Simulation summary

## Pt4 Rh1 [R-3m]
r2SCAN results
average spin moment ms per Rh site including the moments it induces: 1.12 μ_B

## Ba1 Co2 Ga2 [Fddd]
r2SCAN results
remark: With all its spins parallel, the crystal lies 53 meV per spin above this order in r2SCAN, which is far less than in the model. So its spins don't follow the model, and none of these values can be relied on
average spin moment ms per Co site including the moments it induces: 0.76 μ_B